| compound | symmetry | case | theory | work function φ [eV] |
|---|---|---|---|---|
| orthorhombic intermetallic Fe7Ni5 | Cmmm | (0 1 0) surface plane | DFT-r2SCAN | 4.42 |